DFT results

barium iron silicide BaFe<sub>2</sub>Si<sub>2</sub> (I4/mmm, No. 139), (1 0 1) face, t<sub>film</sub> = 3.8 Å
functional: r2SCAN
calculated energy band gap: 0.0 eV

intermetallic CaCoGa<sub>4</sub> (Pmma, No. 51), neutral vacancy on the Co sublattice, 24-atom host supercell, chemical potentials taken from the elemental phases
functional: PBEsol
defect formation energy: 1.2 eV

RbAu<sub>2</sub>AsS<sub>4</sub> (I222, No. 23)
functional: PBEsol+D3
remark: doubtful: it includes the strain energy of another functional's geometry
formation energy per atom: -0.3 eV/atom

magnesium acetylide (P4<sub>2</sub>/mnm, No. 136), Cu replacing Mg, substitution level 1/16
functional: LDA
remark: doubtful: it includes the strain energy of another functional's geometry
substitution energy E<sub>sub</sub>: 3.2 eV